{"formula": "Ag", "case": "(0001)-oriented film, ~7 Å thick, outermost Ag replaced by Au", "xc": "DFT (PBE)", "DOS within ~0.2 eV of EF [states/eV per atom]": 0.313}
{"formula": "Sb", "case": "(0001)-oriented film, ~7 Å thick, outermost Sb replaced by As", "xc": "DFT-LDA", "remark": "doubtful", "DOS within ~0.2 eV of EF [states/eV per atom]": 0.195}
{"formula": "ZrTiSi2", "sg": "P21/m", "xc": "DFT (PBEsol)", "DOS within ~0.2 eV of EF [states/eV per atom]": 0.308}
{"formula": "Mn", "sg": "Fm-3m", "case": "(110) surface, 5.0 Å film", "xc": "WC", "remark": "doubtful", "DOS within ~0.2 eV of EF [states/eV per atom]": 2.037}
{"formula": "NiCuZn₂", "sg": "Pmmm", "xc": "vdW-DF-C09", "DOS within ~0.2 eV of EF [states/eV per atom]": 0.391, "average electron speed at the Fermi level [10⁵ m/s]": 6.738}
{"formula": "HfCoNiSi₂ (100)", "sg": "I4̄m2", "case": "7.4 Å slab", "xc": "DFT-LDA", "DOS within ~0.2 eV of EF [states/eV per atom]": 0.760}
{"formula": "IrCu₂Al₃ (100)", "sg": "Cmmm", "case": "4.2 Å slab", "xc": "DFT (PBE)", "DOS within ~0.2 eV of EF [states/eV per atom]": 0.372}
{"formula": "CdMnTe₂ (112̄0)", "sg": "P3̄m1", "case": "8.3 Å slab", "xc": "DFT (PBEsol)", "remark": "doubtful", "DOS within ~0.2 eV of EF [states/eV per atom]": 0.111, "near-EF spin polarization [%]": 49.86}
{"formula": "WC-type NbN (112̄0)", "case": "7.4 Å slab", "xc": "r2SCAN meta-GGA", "DOS within ~0.2 eV of EF [states/eV per atom]": 0.515}
{"formula": "PtSb", "case": "(101̄0)-oriented film, ≈11-Å-thick layer", "xc": "DFT (PBE)", "DOS within ~0.2 eV of EF [states/eV per atom]": 0.459}
{"formula": "Ni2GeSi", "sg": "P21", "case": "(100) surface, 13.7 Å film", "xc": "r2SCAN meta-GGA", "DOS within ~0.2 eV of EF [states/eV per atom]": 0.365}
{"formula": "PtNiSi2", "sg": "P4mm", "case": "(110) surface, 9.2 Å film", "xc": "revPBE", "DOS within ~0.2 eV of EF [states/eV per atom]": 0.228}
{"formula": "α-NiS", "xc": "r2SCAN meta-GGA", "DOS within ~0.2 eV of EF [states/eV per atom]": 0.648, "average electron speed at the Fermi level [10⁵ m/s]": 3.424}
{"formula": "ZrTi₂N₃ (101̄0)", "sg": "P3̄m1", "case": "10.6 Å slab", "xc": "WC", "DOS within ~0.2 eV of EF [states/eV per atom]": 0.489}
{"formula": "CrFeB₂ (010)", "sg": "Pmc2₁", "case": "8.1 Å slab", "xc": "DFT (PBEsol)", "DOS within ~0.2 eV of EF [states/eV per atom]": 0.685, "near-EF spin polarization [%]": 23.32, "maximum local spin moment [μB]": 1.503}
{"formula": "FeB-type LaSi", "sg": "Pnma", "case": "(001) surface, 5.9 Å film", "xc": "PBE+D3(BJ)", "DOS within ~0.2 eV of EF [states/eV per atom]": 0.815}
{"formula": "TiNiGa", "sg": "P6̄2m", "xc": "PW91", "DOS within ~0.2 eV of EF [states/eV per atom]": 0.602}
{"formula": "hcp Al", "sg": "P63/mmc", "case": "(0001) surface, 11.7 Å film", "xc": "DFT (PBE)", "DOS within ~0.2 eV of EF [states/eV per atom]": 0.421}
{"formula": "TiMoN (110)", "sg": "I4₁md", "case": "7.4 Å slab", "xc": "vdW-DF-C09", "DOS within ~0.2 eV of EF [states/eV per atom]": 0.823}
{"formula": "FeB-type TiSi (001)", "sg": "Pnma", "case": "9.9 Å slab", "xc": "BLYP", "DOS within ~0.2 eV of EF [states/eV per atom]": 0.852}
{"formula": "WMo", "case": "(001) film, about 9 Å thick ({110} on the underlying cubic axes), with Ta for the outermost Mo", "xc": "DFT-LDA", "DOS within ~0.2 eV of EF [states/eV per atom]": 0.711}
{"formula": "Ag₃Ge (112̄0)", "sg": "P6̄m2", "case": "5.7 Å slab", "xc": "DFT (PBE)", "remark": "doubtful", "DOS within ~0.2 eV of EF [states/eV per atom]": 0.316}
{"formula": "AgCuAl", "sg": "Imm2", "xc": "DFT-LDA", "DOS within ~0.2 eV of EF [states/eV per atom]": 0.224, "average electron speed at the Fermi level [10⁵ m/s]": 11.01}
{"formula": "BiTaSe₄", "sg": "P2/m", "xc": "DFT-LDA", "DOS within ~0.2 eV of EF [states/eV per atom]": 0.178}